{"formula": "Ba2LaCu2TaO9", "sg": "#123", "xc": "r2SCAN meta-GGA", "remark": "the crystal is unstable", "decomposition energy per O2 released [eV per molecule]": 0.55}
{"formula": "Ag2W2O7", "sg": "#227", "xc": "r2SCAN+U", "remark": "the crystal is unstable", "decomposition energy per O2 released [eV per molecule]": -1.78}
{"formula": "BaLaCuTiO6", "sg": "P4/mmm", "xc": "r2SCAN meta-GGA", "remark": "the crystal is unstable", "decomposition energy per O2 released [eV per molecule]": 0.60}
{"formula": "NdCu3Ni4O12", "sg": "#148", "xc": "r2SCAN meta-GGA", "remark": "the crystal is unstable", "decomposition energy per O2 released [eV per molecule]": -2.28}
{"formula": "NdPa4O10", "sg": "#166", "xc": "r2SCAN meta-GGA", "decomposition energy per O2 released [eV per molecule]": 11.53, "first-step weight loss due to O2 release [%]": 7.8}
{"formula": "Ba2NiIrO6", "sg": "P3m1", "xc": "r2SCAN+U", "remark": "the crystal is unstable", "decomposition energy per O2 released [eV per molecule]": 3.55}
{"formula": "Ti25WO53", "sg": "#5", "xc": "r2SCAN+U", "remark": "the crystal is unstable", "decomposition energy per O2 released [eV per molecule]": -11.02}
{"formula": "Cs9K3Mn2W4O24", "sg": "#2", "xc": "r2SCAN+U", "decomposition energy per O2 released [eV per molecule]": 0.85, "first-step weight loss due to O2 release [%]": 0.9}
{"formula": "Cs2CoTe3O12", "sg": "R-3m", "xc": "r2SCAN+U", "decomposition energy per O2 released [eV per molecule]": 0.66, "first-step weight loss due to O2 release [%]": 2.4}
{"formula": "Sr6MgFe2WO14", "sg": "#5", "xc": "r2SCAN+U", "remark": "the crystal is unstable", "decomposition energy per O2 released [eV per molecule]": 0.96}
{"formula": "Co3Sb4O6F6", "sg": "#146", "xc": "r2SCAN+U", "decomposition energy per O2 released [eV per molecule]": 5.03, "first-step weight loss due to O2 release [%]": 11.0}
{"formula": "LiSr2IrO6", "sg": "#36", "xc": "r2SCAN meta-GGA", "remark": "the crystal is unstable", "decomposition energy per O2 released [eV per molecule]": -0.11}
{"formula": "Ca7Y5Os4O24", "sg": "P1", "case": "species: O2", "xc": "r2SCAN meta-GGA", "decomposition energy per O2 released [eV per molecule]": 3.88, "first-step weight loss due to O2 release [%]": 1.7}
{"formula": "K2CaOsO6", "sg": "Fm-3m", "xc": "r2SCAN meta-GGA", "decomposition energy per O2 released [eV per molecule]": 2.73, "first-step weight loss due to O2 release [%]": 2.6}
{"formula": "Rb2Os2O9", "sg": "#12", "xc": "r2SCAN meta-GGA", "remark": "the crystal is unstable", "decomposition energy per O2 released [eV per molecule]": -0.10}
{"formula": "Ag2TeO4", "sg": "#227", "xc": "r2SCAN meta-GGA", "remark": "the crystal is unstable", "decomposition energy per O2 released [eV per molecule]": -0.66}
{"formula": "A-site-ordered perovskite YCu3V4O12", "xc": "r2SCAN meta-GGA", "remark": "the crystal is unstable", "decomposition energy per O2 released [eV per molecule]": 1.74}
{"formula": "Hg4Ti6Ta4O25", "sg": "#13", "xc": "r2SCAN+U", "remark": "the crystal is unstable", "decomposition energy per O2 released [eV per molecule]": 1.38}
{"formula": "Ba6Sr4V6O25", "sg": "#143", "case": "species: O2", "xc": "r2SCAN meta-GGA", "decomposition energy per O2 released [eV per molecule]": 8.60, "first-step weight loss due to O2 release [%]": 1.7}
{"formula": "MnTi3O6", "sg": "#146", "case": "species: O2", "xc": "r2SCAN meta-GGA", "decomposition energy per O2 released [eV per molecule]": 8.25, "first-step weight loss due to O2 release [%]": 4.1}
{"formula": "MnSn3O8", "sg": "P2/c", "xc": "r2SCAN+rVV10", "remark": "the crystal is unstable", "decomposition energy per O2 released [eV per molecule]": 2.36}
{"formula": "NaAg3O4", "sg": "#47", "xc": "r2SCAN meta-GGA", "remark": "the crystal is unstable", "decomposition energy per O2 released [eV per molecule]": 0.27}
{"formula": "Sr6ZnFe2WO14", "sg": "C2", "xc": "r2SCAN+U", "remark": "the crystal is unstable", "decomposition energy per O2 released [eV per molecule]": -1.09}